Computed values

| Compound | Symmetry | System | observed | Functional | Remark | WF [eV] |
|---|---|---|---|---|---|---|
| Cu2Au8Mn | - | slab model of the (110) surface, about 8 Å thick (on the ordered crystal's own axes), with Pd for the outermost Au | - | HSE | - | 4.6 |
| LaRuGe | P4/nmm | (100) surface, 8.6 Å film | - | LDA | - | 3.5 |
| monoclinic In3Se2S2(110) slab | C2/m, monoclinic | 11.1 Å film | - | BEEF-vdW | - | 5.4 |
| hexagonal Nb2TiC(10-10) slab | P6_3/mmc, hexagonal | 13.3 Å film | - | r²SCAN | - | 3.5 |
| hexagonal In3Cu2Au3Pd(10-10) slab | P-62m, hexagonal | 19.8 Å film | - | HSE | - | 4.7 |
| orthorhombic In3B2PAs4(100) slab | Imm2, orthorhombic | 7.6 Å film | - | r²SCAN | - | 4.5 |
| tetragonal GaPt2YGe(100) slab | P4/nmm, tetragonal | 6.2 Å film | - | HSE | - | 4.1 |
| tetragonal Y2Mg(110) slab | P4/mmm, tetragonal | 5.2 Å film | - | r²SCAN | - | 3.1 |
| monoclinic Ru6Mo(100) slab | C2/m, monoclinic | 8.4 Å film | - | optB88-vdW | - | 4.7 |
| orthorhombic MoUC2(100) slab | Pnma, orthorhombic | 11.2 Å film | - | r²SCAN | - | 3.7 |
| SnW2S4Se2 | - | Cl_Se defect (next to 1 Sn and 2 W) in a sheet, 25% Cl | - | SCAN | doubtful | 5.2 |
| trigonal Co2TiP2(11-20) slab | P-3m1, trigonal | 7.2 Å film | - | GGA-PBEsol | - | 4.6 |
| Nb6CN2 | - | slab model of the (10-10) surface, about 9 Å thick (on the ordered crystal's own axes), with Ti for the outermost Nb | - | optPBE-vdW | - | 3.3 |
| D019 Ti3Sn | P63/mmc | (10-11) surface, 6.9 Å film | - | r²SCAN | - | 3.5 |
| hexagonal ordered LaCuGe0.5Sn0.5(11-20) slab | P-6m2, hexagonal | 6.6 Å film | - | LDA | - | 3.9 |
| Sr3PdSn3Bi2 | - | (10-10) film, about 14 Å thick (on the ordered crystal's own axes), with Eu for the outermost Sr | - | r²SCAN | - | 3.2 |
| monoclinic Ni3Pt2B2(110) slab | C2/m, monoclinic | 8.4 Å film | - | HSE | - | 5.3 |
| rhombohedral Cu2Ni2Ru(0001) slab | R-3m, rhombohedral | 10.2 Å film | - | r²SCAN | - | 4.6 |
| cubic Al2MnV(110) slab | F-43m, cubic | 4.1 Å film | - | GGA-PBEsol | - | 4.8 |
| L12 Rh3Ta(111) slab | Pm-3m, cubic | 4.4 Å film | - | vdW-DF3-opt1 | - | 5.1 |
| MnFe2Ni | R-3m | (11-20) surface, 6.1 Å film | - | GGA-PBEsol | doubtful | 4.2 |
| cubic YB6(110) slab | Pm-3m, cubic | 11.5 Å film | YB6 (Pm-3m): work function = 2.2 eV (apparent (Richardson) work function, thermionic emission) | HISS | - | 5.4 |
| monoclinic Mo4W3Ta4(110) slab | C2/m, monoclinic | 8.9 Å film | - | HSE | - | 4.6 |
| rhombohedral NiTi3S6(11-20) slab | R-3, rhombohedral | 8.6 Å film | - | r2SCAN+rVV10 | - | 5.5 |
| tetragonal SnAg4(101) slab | I4/m, tetragonal | 10.6 Å film | - | rev-vdW-DF2 | doubtful | 4.4 |
| tetragonal Au4ScCa(110) slab | P4/mmm, tetragonal | 10.1 Å film | - | HSE | - | 3.6 |
| Ni5Si | - | (010) film, about 11 Å thick | - | MS1 | doubtful | 4.2 |
| orthorhombic CoTiGe(100) slab | Pnma, orthorhombic | 12.3 Å film | - | LDA | - | 3.0 |
| AlY | - | slab model of the (001) surface, about 11 Å thick, with Ga for the outermost Al | - | r²SCAN | - | 3.3 |
| tetragonal W4VNb5(101) slab | P4/mmm, tetragonal | 9.4 Å film | - | r2SCAN+SOC | - | 3.8 |
| NbSn2 | I4/mcm | (101) surface, 8.6 Å film | - | r2SCAN+rVV10 | - | 4.4 |
| CuP4 | - | slab model of the (010) surface, about 7 Å thick | - | GGA-PBEsol | - | 5.1 |